Simulation summary

## gallium mononitride, bromine on the nitrogen site (Br_N)
DD-RSH-CAM results
nearest-neighbour Br–Ga distance, charge state +2: 2.40 angstrom
off-center distance of the Br dopant, charge state +2: 0.10 angstrom